compound  symmetry  method  harmonic mean of the directional hole effective masses [mₑ]
monoclinic YCuSe2 (yttrium copper selenide)  C2/m, monoclinic  DFT-LDA  0.351